Simulation summary

When InBiTeSe [R-3m] (2 + 2 superlattice) is calculated with PET-OMAD-S+D3(BJ) (machine-learned potential) (remark: doubtful: it relaxed to a cell whose proportions differ from the given one's by over 8%), the shear modulus (Hill average) is 17.15 GPa, the Young's modulus (Hill average) is 45.49 GPa, the elastic constant C11 is 76.89 GPa, the elastic constant C12 is 31.48 GPa, the elastic constant C13 is 39.90 GPa and the elastic constant C33 is 40.90 GPa.
We ran PBEsol on ZnCdSe2 [P3m1] (3 + 3 superlattice) and found that its shear modulus (Hill average) is 19.61 GPa, its Young's modulus (Hill average) is 52.77 GPa, its Poisson's ratio (Hill average) is 0.346, its longitudinal speed of sound in a polycrystal is 3.880 km/s, its transverse speed of sound in a polycrystal is 1.884 km/s and its elastic Debye temperature is 214.9 K.
When In4HgSeTeS [No. 6] (2 + 2 superlattice) is calculated with PET-MAD-S 1.6 (machine-learned potential), the shear modulus (Hill average) is 14.17 GPa, the Young's modulus (Hill average) is 37.77 GPa, the Poisson's ratio (Hill average) is 0.333, the longitudinal speed of sound in a polycrystal is 2.839 km/s, the transverse speed of sound in a polycrystal is 1.421 km/s and the elastic Debye temperature is 159.0 K.
We ran SevenNet-0 (machine-learned potential) on LiIr2Si [No. 225] and found that its shear modulus (Hill average) is 65.03 GPa, its Young's modulus (Hill average) is 178.1 GPa, its elastic constant C11 is 283.9 GPa, its elastic constant C12 is 198.5 GPa, its elastic constant C44 is 86.23 GPa and its Poisson's ratio (Hill average) is 0.369.
When Sr3Pb3Sn2O2 [No. 166] (1 + 1 superlattice) is calculated with SevenNet-0 (machine-learned potential), the shear modulus (Hill average) is 17.19 GPa, the Young's modulus (Hill average) is 46.81 GPa, the Poisson's ratio (Hill average) is 0.361, the longitudinal speed of sound in a polycrystal is 3.345 km/s, the transverse speed of sound in a polycrystal is 1.558 km/s and the elastic Debye temperature is 174.0 K.
We ran MACE-MPA-0 (machine-learned potential) on Pd2NiPtSi2 [No. 11] (2 + 2 superlattice) and found that its shear modulus (Hill average) is 41.26 GPa, its Young's modulus (Hill average) is 114.8 GPa, its Poisson's ratio (Hill average) is 0.391, its longitudinal speed of sound in a polycrystal is 4.738 km/s, its transverse speed of sound in a polycrystal is 2.004 km/s and its elastic Debye temperature is 279.3 K.
We ran PET-OMat-S (machine-learned potential) on TaWRh4Ni2 [Cm] (2 + 2 superlattice) and found that its shear modulus (Hill average) is 115.9 GPa, its Young's modulus (Hill average) is 301.7 GPa, its Poisson's ratio (Hill average) is 0.302, its longitudinal speed of sound in a polycrystal is 5.518 km/s, its transverse speed of sound in a polycrystal is 2.938 km/s and its elastic Debye temperature is 407.2 K.
When SrCaO2 [R-3m] (1 + 1 superlattice) is calculated with MACE-MPA-0+D3(BJ) (machine-learned potential), the shear modulus (Hill average) is 68.60 GPa, the Young's modulus (Hill average) is 168.2 GPa, the Poisson's ratio (Hill average) is 0.226, the longitudinal speed of sound in a polycrystal is 6.700 km/s, the transverse speed of sound in a polycrystal is 3.988 km/s and the elastic Debye temperature is 528.7 K.
We ran PBEsol on ScInNb2O8 [P2] (1 + 1 superlattice) and found that its shear modulus (Hill average) is 66.76 GPa, its Young's modulus (Hill average) is 177.9 GPa, its highest zone-centre vibration of the computed cell is 796.9 cm⁻¹, its Poisson's ratio (Hill average) is 0.332, its longitudinal speed of sound in a polycrystal is 6.923 km/s and its transverse speed of sound in a polycrystal is 3.472 km/s.
When Ti2MoRu4Ag [P4/mmm] is calculated with PET-MAD-S 1.6 (machine-learned potential), the shear modulus (Hill average) is 89.49 GPa, the Young's modulus (Hill average) is 232.8 GPa, the elastic constant C11 is 329.6 GPa, the elastic constant C12 is 149.7 GPa, the elastic constant C13 is 122.3 GPa and the elastic constant C33 is 310.2 GPa.
We ran MACE-MPA-0 (machine-learned potential) on RuBC [No. 11] (2 + 2 superlattice) and found that its shear modulus (Hill average) is 104.7 GPa, its Young's modulus (Hill average) is 270.7 GPa, its Poisson's ratio (Hill average) is 0.293, its longitudinal speed of sound in a polycrystal is 6.740 km/s, its transverse speed of sound in a polycrystal is 3.645 km/s and its elastic Debye temperature is 588.7 K.
We ran SevenNet-l3i5 (machine-learned potential) on Pt2NiGa [No. 139] and found that its shear modulus (Hill average) is 50.88 GPa, its Young's modulus (Hill average) is 140.5 GPa, its elastic constant C11 is 245.2 GPa, its elastic constant C12 is 170.0 GPa, its elastic constant C13 is 174.7 GPa and its elastic constant C33 is 242.0 GPa.